Computed values

In2Al3As3Sb2 (Cm) by LAK (remark: doubtful: it includes the strain energy of another functional's geometry) => energy of mixing from In5As3Sb2 and Al5As3Sb2 in the Cm structure 12.35 meV/atom